Computed values

According to HSE06 hybrid DFT, Ag on Hf's site in monoclinic HfO2 in P21/c (charge -2, spin 1/2, about C1 symmetry, nucleus: Hf with 7 O at 1.99 to 2.27 Å, 3.7 Å from the atom with the most spin) (remark: hardly checked against measurements for such a metal; the isotropic part lacks core polarization) has a ¹⁷⁷Hf HFC principal value A_ii (lowest in magnitude) of 10.9 MHz, a ¹⁷⁷Hf HFC principal value A_ii (second largest in magnitude) of 11.5 MHz and a ¹⁷⁷Hf HFC principal value A_ii (greatest in magnitude) of 14.7 MHz.